DFT results

1. Ta4NbCN4 [P3m1]: PBEsol K0 345 GPa
2. Li2SrOsO6 [Fm-3m]: PBEsol frequency of the lowest Γ-point optical mode (negative values denote imaginary frequencies) -209.4 1/cm
3. cubic CoMnTe [F-43m, #216], ε_[111] = +1.5%, uniaxial: LDA net magnetization 1.33 μB per atom
4. cubic Ba2O6SeZn [Fm-3m, #225]: B1WC theoretical band gap 1.23 eV
5. orthorhombic ordered BaSe0.25Te0.75 [Cmmm, #65]: HSE06 theoretical smallest direct gap 2.285 eV
6. rhombohedral PtS6SnTi [R3, #146], under biaxial strain of -1.2% in the (0001) plane: HSEsol+SOC theoretical band gap 1.53 eV
7. hexagonal NaNbS2 [P-6m2, #187]: RPA@r²SCAN E_f -1.47 eV/atom
8. orthorhombic AtO2Sb [Cmcm, #63], under biaxial strain of +2% in the (001) plane: HSE06+D3(BJ) theoretical band gap 0.00 eV
9. tetragonal Hf4InRh [P4/mmm, #123]: LDA E_f -0.42 eV/atom
10. hexagonal LaPtSn [P-6m2, #187]: LAK mean density of states in a window of roughly ±0.4 eV centred on EF 0.493 states/eV per atom
11. LaEuPo2 [P4/mmm], +2.25% shear strain between [001] and [100]: HSE06 mean density of states in a window of roughly ±0.2 eV centred on EF 0.336 states/eV per atom, near-EF spin polarization 3.14 %, maximum local spin moment 6.996 μ_B, energy difference ΔE with respect to the unstrained lattice 0.771 meV per atom, shear stress τ 0.294 GPa
12. tetragonal CaH4KRb [I4mm, #107]: r²SCAN average electron effective mass 0.81 m0
13. hexagonal magnesium boron nitride [P63/m, #176], under 12 GPa: PBEsol frequency of the lowest Γ-point optical mode (negative values denote imaginary frequencies) 250.8 1/cm, mean κ_lat (T = 300 K) 26.33 W/m·K, lattice contribution to the thermal conductivity normal to the c axis at 300 K 25.35 W/m·K, c-axis phonon thermal conductivity κph at T = 300 K 28.30 W/m·K, orientation-averaged phonon thermal conductivity at 300 K for isotopically pure material 27.52 W/m·K
14. Bi4Sb2S3 [P-3m1]: r²SCAN+D3(BJ) (remark: without LO-TO splitting) highest Γ-point phonon frequency 225 1/cm
15. Sc2ZrGaC [P4/mmm]: r²SCAN frequency of the lowest Γ-point optical mode (negative values denote imaginary frequencies) 131.5 1/cm
16. tetragonal NbO3Sr: r²SCAN theoretical band gap 0.00 eV